1. the bcc Mo(110) / 3.6 C atoms per nm² / bcc Mo(110) junction, listed from the bottom up, close-packed rows parallel: r2SCAN meta-GGA (remark: this method missed its lab check; an idealized interface) work of separation (at the weakest cut) 5.44 J/m²
2. silicon on the gallium site near the interface of a-Al2O3 on a-InGa3Zn2O8, at a depth of 2.0 Å in amorphous InGa3Zn2O8 from interface 1: HSE06 hybrid DFT (remark: one site in one model; shallow levels aren't counted) stable charge across the gap of amorphous InGa3Zn2O8 1 e